substitutional Al on an In site with added F near the amorphous HfO2/amorphous In2O3 interface, 0.3 Å into the amorphous In2O3 from interface 1 / HISS (remark: one site in one model; the passivant doesn't stay bonded at the defect; includes a wider rearrangement of the stack; its depth differs with its charge; not checked against measurements) / binding energy of F relative to a free F atom (positive if bound), Fermi level at the VBM of amorphous In2O3 2.83 eV